| Compound | Case | Theory | Remark | Result |
|---|---|---|---|---|
| Re_5 cluster on the clean wurtzite ZnO(10$\bar{1}$0) surface | lowest-energy flat-lying configuration | r2SCAN+rVV10 | the flat form isn't level | shortest Re-Re distance within the cluster 2.25 Å; shortest distance to a surface O atom 1.95 Å; net Bader charge on the cluster 0.87 e; net Hirshfeld spin moment on the cluster 2.9 μB; adhesion energy against the free cluster frozen in this shape (positive if bound) 8.90 eV |
| a 3-atom Re cluster on monolayer 1T-HfS2 | lowest heaped or upright form | r2SCAN+rVV10 | - | shortest Re-Re distance within the cluster 2.26 Å; shortest distance to a surface S atom 2.33 Å; net Bader charge on the cluster 0.98 e; net Hirshfeld spin moment on the cluster 2.0 μB; adhesion energy against the free cluster frozen in this shape (positive if bound) 5.07 eV |
| Re4 cluster adsorbed on clean NiAl(110) | lowest-energy flat-lying configuration | r2SCAN+rVV10 | - | shortest Re-Re distance within the cluster 2.35 Å; shortest distance to a surface Ni atom 2.44 Å; net Bader charge on the cluster -1.92 e; net Hirshfeld spin moment on the cluster 0.6 μB; adhesion energy against the free cluster frozen in this shape (positive if bound) 11.63 eV |
| Re3 on θ-TaN(0001) terminated by a full NH layer in place of the next N | most stable 3D or vertical isomer | GGA-PBEsol | an idealized termination | shortest Re-Re distance within the cluster 2.28 Å; shortest distance to a surface N atom 1.97 Å; net Bader charge on the cluster 1.23 e; net Hirshfeld spin moment on the cluster 0.0 μB; adhesion energy against the free cluster frozen in this shape (positive if bound) 7.62 eV |